{"compound": "4H-SiC", "space_group": "P63mc", "system": "Be on Si's site next to interstitial H, 4H polytype, charge -1, nearly C3v symmetry, atom: the defect's Be, with 1 H and 3 C as neighbours", "method": "r2SCAN", "largest eigenvalue of the on-site force-constant matrix (all other atoms held fixed) [eV/Å²]": 13.9, "on-site force constant along the intermediate principal axis (all other atoms fixed) [eV/Å²]": 13.5, "minimum principal value of the onsite force-constant tensor Φ_ii (all other atoms clamped) [eV/Å²]": 10.5}